Computed values

Within DFT-HSE06, a Hf2N4TiZr(11-20) slab (R-3m) (4.7 Å thick layer) is found to have a calculated energy gap of 0.00 eV.
Within HISS, LaMnO6Sb (P312) is found to have a calculated energy gap of 4.87 eV.
Within DFT-HSE06, InPS3 (Immm) is found to have a calculated energy gap of 2.47 eV.
Within SOGGA, a CoGe2(100) slab (C2/m) (7.2 Å thick layer) is found to have a calculated energy gap of 0.00 eV. In the lab, bulk CoGe2 (phase not stated) shows a band gap of 0 eV (metallic, no gap).